Calculated properties

Compound & Space group & Case & Functional & Remark & Result \\
\hline
tetragonal (P42/nmc) HfO$_2$ co-doped with Al on 3.12% and Y on 3.12% of the cation sites, with compensating vacancies on 1.56% of the O sites & - & stress-free, one quasi-random Hf30AlYO63 cell & r2SCAN+rVV10 & the tetragonal cell is distorted, and is tetragonal only on average & effective CN of Al 4.0; average bond length of Al 1.774 Å; effective CN of Hf 6.5; average bond length of Hf 2.128 Å; effective CN of Y 7.5; average bond length of Y 2.316 Å \\
β-Si3N4 & P63/m & Ge on Si's site next to a vacancy of N, in its lowest form at each charge & hybrid DFT (HSE06) & it may have changed its form; not checked against measurements & change in defect formation energy at +2% biaxial strain in the (001) plane for charge state -1, with the Fermi level at the VBM -80 meV \\
rutile TiO$_2$ & - & (Mg$_{\mathrm{Ti}}$–Mg$_{\mathrm{Ti}}$) defect complex, charge -1, spin 1/2, about C1 symmetry, nucleus: Mg with 6 O at 1.90 to 2.07 Å, part of the defect, 2.07 Å from the atom with the most spin & DD-PBE0 on HSE06 geometries & this charge is never the stable one; the isotropic part lacks core polarization & isotropic HFCC of magnesium-25 1.61 MHz; ²⁵Mg axial hyperfine parameter b (A∥ = a + 2b) -0.24 MHz \\
cubic Sc$_2$O$_3$ & - & (Al$_{\mathrm{Sc}}$–v$_{\mathrm{O}}$) defect complex, in its lowest form at each charge & DFT (r2SCAN) & the supercell may bias an open shell's anisotropy; not checked against measurements & min eig(P$_{ij}$), elastic dipole tensor, q = +1, E$_F$ − E$_{VBM}$ = 0 (positive for expansion) -10.8 eV; middle eigenvalue of the elastic dipole tensor, charge state +1, E$_F$ at the valence band maximum (positive for lattice expansion) -7.9 eV; largest elastic dipole eigenvalue at charge +1, Fermi energy at the valence-band maximum (positive if the lattice expands) -5.3 eV \\
OH-terminated α-cristobalite SiO$_2$(101) with 4.9 single Si-OH groups per nm² & - & loss peak (mostly the O-H stretch of weakly hydrogen-bonded OH bonded to Si; the higher in wavenumber of 2 such) in the infrared difference spectrum (after less before, reacting groups only, field normal to the surface, 20 cm-1 line width) of the step O-H* + Mo(NMe2)4 → O-Mo(NMe2)3* + HNMe2, 1.6 nm² cell & r2SCAN+rVV10 & such values missed their lab check in r2SCAN+rVV10; the product may have lower forms & band position (harmonic approximation) 3773 cm-1 \\
restructured pre-fluorinated wurtzite ZnO(10$\bar{1}$0) carrying F, following adsorption of 0.7 HF nm⁻² & - & 1.34 nm² cell & RPBE//r2SCAN+rVV10 & a rebuilt layer, which a real surface needn't reach & vacuum potential energy step change from the unmodified surface, relative to the deep-slab potential -0.03 eV \\
α-Ga2O3 & R-3c & K on Ga's site & DFT (r2SCAN) & this charge state isn't settled & Bader charge on K for defect charge state q = +3 0.81 e; Bader charge on K for defect charge state q = +2 0.79 e; Bader charge on K for defect charge state q = -2 0.77 e \\
hydroxylated monoclinic ZrO$_2$($\bar{1}$11) surface (4.5 bridging OH/nm²) & - & F atom (bonded to W; one of 3 alike) of intact adsorbed WF6, coverage 0.75 per nm² & PBEsol ΔSCF on r2SCAN+rVV10 geometries & its lab check passed, but had no case like this; a bond of the surface opens; less sure, as electrons probably drifted into a level that the hole pulls down & F 1s core-level binding energy (CLBE, from the surface's pre-adsorption vacuum level, aligned to one measured peak) 689.90 eV \\
non-crystalline In–Ga–Zn oxide with [In]:[Ga]:[Zn] = 1:3:6 & - & O atom (bonded to 1 Ga and 3 Zn at 1.87 to 2.04 Å), defect-free, quenched sample 7 & HSE06 on r2SCAN geometries & such values missed their lab check; a learned potential made the glass & ¹⁷O quadrupolar coupling constant C_Q -3.33 MHz \\
bare, unpassivated (1$\bar{1}$02) surface of the α polymorph of Al$_2$O$_3$ & - & C atom (in C5H7O2; bonded to O and 2 C; one of 2 alike) of reacted acetylacetone (enol) (split into C5H7O2 (on Al) and H (on O)), coverage 0.82 per nm² & r2SCAN ΔSCF on r2SCAN+rVV10 geometries & not checked against measurements; other products may be lower & initial-state part of the C 1s shift (relative to C bonded to O and 2 C in gaseous Hacac, C-O 1.25 Å, C-C 1.43 to 1.50 Å) 0.59 eV \\
oxygen vacancy with 2 incorporated hydrogen atoms near the interface of amorphous HfO$_2$ on amorphous SiO$_2$ & - & 0.8 Å into the amorphous SiO2 from interface 1 & hybrid DFT (HSE06) & one site in one model; not checked against measurements & binding energy (positive if bound) relative to 2 separate atoms of interstitial H 4.0 Å into the amorphous SiO$_2$, Fermi level at mid-gap of amorphous HfO$_2$ 1.12 eV; dissociation energy into 2 separate interstitial H atoms 4.0 Å into amorphous SiO$_2$ (positive if bound), Fermi level at the conduction band minimum of amorphous HfO$_2$ -1.42 eV \\
gallium zinc oxide (amorphous, 5 Ga per 1 Zn) & - & O atom (bonded to 3 Ga; to 2 Ga without the defect; 3.24 Å from the defect) at interstitial H (charge +1; as a hydroxyl; nearest metals Ga at 2.5 Å, Ga at 2.6 Å, Ga at 2.6 Å, Ga at 2.7 Å and Ga at 3.3 Å) & DFT (r2SCAN) & not checked against measurements; a learned potential made the glass; includes a lasting rearrangement of the glass; without the cell's charged background, about 0.2 eV higher per unit of positive charge; with the core hole its sign may differ & O 1s binding energy shift without final-state effects, relative to the O average in the defect-free film 0.30 eV; O 1s BE shift (initial state only, same atom, defective minus pristine) 0.76 eV \\
Cl transfer from adsorbed SiHCl$_3$ to the surface, leaving adsorbed SiHCl$_2$, on Si-terminated C54-TiSi$_2$(111) already bearing 3.7 N(CH$_3$)$_2$ per square nanometer & - & 1.36 nm² cell & rev-vdW-DF2 & not checked against measurements; the layer rearranges into a higher form than its reference, and a lower one may exist & ΔE of reaction with adsorbates at infinite separation -0.30 eV \\
the reaction HCHO* → CH2* + O* on Mo(110) precovered with 8.9 Cl per nm² & - & 1.12 nm² cell & harmonic transition-state theory on RPBE//rev-vdW-DF2 & the layer rearranges into a higher form than its reference, and a lower one may exist; the reactant is unbound in this method, so this means little & log₁₀ of the forward rate constant k$_f$ (s⁻¹) at 200 °C 7.0; log₁₀ of the forward rate constant k$_f$ (s⁻¹) at 300 °C 8.0; log₁₀ of the forward rate constant k$_f$ (s⁻¹) at 400 °C 8.8 \\
a Si dangling bond (backed by three Si) with B in place of the Si near the interface of HfSiO4 on Si(001) & - & 0.6 Å into the Si from interface 2, the lower (001) face of Si against HfSiO4 & HISS & one site in one model; shallow levels aren't counted & q(E$_F$ = E$_{VBM}$), Si 0.00 e; stable charge state with the Fermi level at the conduction band minimum of Si -1 e \\
Sn:MgZnO$_2$ (Pmc2₁) at [Sn] = 6.6×10²⁰ cm⁻³, i.e. 3.12% of the Mg sites & - & ordered alloy, periodic array of neutral dopants, at the undoped r2SCAN lattice, no spin-orbit coupling & DFT (r2SCAN) & not checked against measurements & computed first moment of the lowest in-gap impurity band above the VBM 0.09 eV; computed bottom of the lowest impurity band in the gap, above the valence band edge 0.05 eV; computed top of the lowest impurity-derived gap band above E$_v$ 0.13 eV; occupancy of the lowest-energy impurity band lying in the gap 100 %; share on Sn of the lowest impurity band in the gap 0.0 %; share on Sn's neighbours of the lowest impurity band in the gap 17 % \\
rutile MgF2 & P42/mnm & interstitial W & r2SCAN with HSE06 band edges & a lower state may be missing; an unsure finite-size correction; a charge may not be stable; such peaks were too low in GaN & luminescence peak if a centre of charge +2 captures a hole radiatively 2.76 eV \\
monoclinic HfO2 & P21/c & Se on O's site, charge -1, spin 1/2, on the O site with 3 Hf at a mean 2.08 Å, about C1 symmetry, nucleus: Hf with 7 O at 2.05 to 2.24 Å, 3.48 Å from the atom with the most spin & hybrid DFT (HSE06) & hardly checked against measurements for such a metal; the orbital term is left out, and may be large; the isotropic part lacks core polarization & ¹⁷⁷Hf A-tensor eigenvalue of smallest magnitude 7.39 MHz; ¹⁷⁷Hf A-tensor eigenvalue of intermediate magnitude 8.20 MHz; principal component of A(¹⁷⁷Hf) with the largest absolute value 8.56 MHz \\
gas-phase reaction RuClF(CO)₃ + HF → RuF₂(CO)₃ + HCl & - & - & ωB97X-D3(BJ) & - & Ru–Cl bond distance (reacting bond, first reactant) 2.30 Å; Mayer bond index for the Ru-Cl bond that reacts in the first reactant 0.96; first reactant's Hirshfeld charge on ruthenium 0.45 e; reacting H-F bond distance in reactant 2 0.93 Å; BO_Mayer(H–F) of the reacting bond in reactant 2 0.97 \\
amorphous In-Ga-Zn oxide (In:Ga:Zn = 2:3:1) & - & Ga atom (bonded to 5 O; 3.43 Å from the defect) at an O vacancy holding two H (charge +2; as one H on metal and a hydroxyl; the missing O was bonded to 1 In, 2 Ga and 1 Zn; nearest metals Ga at 1.8 Å, Ga at 2.3 Å, In at 2.4 Å, Zn at 2.8 Å and Ga at 3.4 Å) & DFT (r2SCAN) & not checked against measurements; a learned potential made the glass; without the cell's charged background, about 0.2 eV higher per unit of positive charge; with the core hole its sign may differ & Ga 1s binding energy shift without final-state effects, relative to the Ga average in the defect-free film 0.19 eV; Ga 1s BE shift (initial state only, same atom, defective minus pristine) -0.01 eV \\
Ru(CH2CHCHCH2)(PhEt) adsorbed on Ru(10-15) precovered with 11.8 H per nm² & - & 1.69 nm² cell, PhEt: ethylbenzene & rev-vdW-DF2 & this method missed its lab check on clean surfaces; an adsorbate's ring lies on the surface, and has nearly left its metal & surface binding energy of the adsorbate, E$_b$ (negative if bound) -3.06 eV; change in adsorption energy relative to the clean surface (positive = weaker binding) 1.45 eV \\
VN(100) surface without adsorbates & - & recoil ejection of N from the surface, kick along the outward normal to the N atom, which has 5 N-V bonds to the surface and lies 0.09 Å below the highest atom, 0.67 nm² cell at 0 K, one trajectory after a recoil of 8.088 eV & r2SCAN molecular dynamics & - & force on N at 5.2 fs (positive back toward the surface) 2.92 eV/Å; force on N at 10.95 fs (positive back toward the surface) 4.37 eV/Å; force on N at 16.74 fs (positive back toward the surface) 4.20 eV/Å; force on N at 26.14 fs (positive back toward the surface) 2.33 eV/Å; force on N at 39.63 fs (positive back toward the surface) 0.86 eV/Å; force on N at 56.33 fs (positive back toward the surface) 0.34 eV/Å \\
gas-phase ion-pair formation e⁻ + MnCp(CO)2(PH3) → Mn(CO)2(PH3)⁺ + Cp⁻ + e⁻ & - & - & B2GP-PLYP-D3(BJ)//ωB97X-D3(BJ) & not checked against measurements; the double hybrid and the other functionals disagree & 0 K thermochemical threshold energy 10.12 eV \\
a shorted capacitor of wurtzite Al0.67Sc0.33N (0001) on W(110) and under Al(111) & - & 8 cation planes thick, ordered alloy with zigzag chains of the rarer cation, bcc W and fcc Al strained to fit the film, abrupt single-domain model, polarized toward the top interface & PBEsol on r2SCAN+rVV10 geometries & not checked against measurements & electric field in the film perpendicular to the interfaces (positive in the polarisation direction) 1.0 MV/cm \\
gallium zinc oxide (amorphous, 1 Ga per 2 Zn) & - & Zn atom (bonded to 4 O; 3.61 Å from the defect) (the lower in coupling of 2 such) at an O vacancy holding two H (charge 0; as two H on metals; the missing O was bonded to 2 Ga and 1 Zn; nearest metals Zn at 1.7 Å, Ga at 2.3 Å, Ga at 2.3 Å, Zn at 3.4 Å and Ga at 3.4 Å) & DFT (r2SCAN) & such values missed their lab check; a learned potential made the glass & C_Q (e²qQ/h) of ⁶⁷Zn -15.5 MHz; electric-field-gradient (EFG) asymmetry η 0.65 \\
wurtzite AlN & P63mc & Ga on Al's site next to Zr on Al's site, charge 0, spin 1/2, about Cs symmetry, nucleus: Al with 4 N at 1.87 to 1.93 Å, 2.93 Å from the atom with the most spin, mean of 2 alike & r2SCAN on HSE06 geometries & - & quadrupole coupling constant C$_Q$(²⁷Al) -4.04 MHz; atomic spin population (Voronoi partitioning) 0.022 electrons \\
6-atom Pd cluster on the bare, p(2×2)-reconstructed Si(100) surface with buckled dimers & - & unreacted with the surface & HSE06+D3(BJ)//r2SCAN+rVV10 & the same calculation in r2SCAN+rVV10 missed its lab check; an atom lies within the surface; a larger cell may hold a lower, longer shape; rests on an intact structure that is metastable against reacting with the surface; the flat form isn't level & flat-lying to heaped or upright conversion energy 0.31 eV \\
near-interfacial oxygen vacancy in the HfO$_2$/GaN(0001) system & - & 3.0 Å into the amorphous HfO2 from interface 1, the Ga face, (0001), of GaN against HfO2, total charge +1, reaction: H in the O vacancy → the vacancy + H on a nearby anion & HISS & one path at one site in one model; the products have a lower arrangement; not checked against measurements & activation energy of the reverse reaction 0.44 eV; reaction energy ΔE$_r$ (E$_{FS}$ − E$_{IS}$) 2.74 eV \\
gaseous InMe(OMe) & - & name: methoxo(methyl)indium & G0W0@ωB97X-D3(BJ)//ωB97X-D3(BJ) & not checked against measurements & binding energy of occupied level 1, counted from the highest, with levels of like energy grouped 7.7 eV; binding energy of occupied level 2, counted from the highest, with levels of like energy grouped 9.5 eV; binding energy of occupied level 3, counted from the highest, with levels of like energy grouped 9.6 eV; binding energy of occupied level 4, counted from the highest, with levels of like energy grouped 10.1 eV; binding energy of occupied level 5, counted from the highest, with levels of like energy grouped 11.0 eV; binding energy of occupied level 6, counted from the highest, with levels of like energy grouped 11.8 eV \\
interstitial Ag in amorphous SiBCN containing 8% H & - & charge +1, mean over cells' lowest sites & DFT (r2SCAN) & this method missed its lab check; the glass is a bond-switching model; the guest binds to a flaw of the glass in some cells & minimum interatomic distance to Ag 2.24 Å \\
hexagonal wurtzite Al$_{0.67}$Sc$_{0.33}$N(0001) slab between the Ti-terminated (111) surfaces of two TiN electrodes shorted together & - & 8 cation planes thick, ordered alloy with zigzag chains of the rarer cation, rock-salt TiN strained to fit the film, single domain, with Si in place of all the outermost cations at its top interface, polarized away from the top interface & r2SCAN+rVV10 & the same calculation in HSE06 missed its lab check; the electrode is strained by up to 5.6%; an interface reacted; carriers spilled into the film in r2SCAN+rVV10, so barriers and fields reflect a pinned band edge, not the interface & n-type Schottky barrier with polarisation pointing away from the interface -0.44 eV; electron injection barrier at the electrode to which the polarization points 1.89 eV; hole Schottky barrier height with polarization pointing away from the interface 3.96 eV; p-type Schottky barrier with polarisation pointing towards the interface 1.63 eV \\
single O$_2$ molecule in an interstitial position in low-density (4.75 g/cm³) amorphous InGaZnO$_4$ & - & at a site beside a void where it rests at charge 0 as a triplet O2 molecule, with O bonded to Zn at 2.42 Å, and O bonded to no metal & DFT (r2SCAN) & a learned potential made the glass; not checked against measurements, and a related check on crystals missed; one site in one model; in a larger cell the conduction band may take its electrons & effective electron correlation energy (U) 0.00 eV \\